Computed values

With hybrid DFT (HSE06), we obtain for trigonal Na₂SnF₆ (sodium hexafluorostannate(IV)) [No. 162] a computed band gap of 7.7 eV.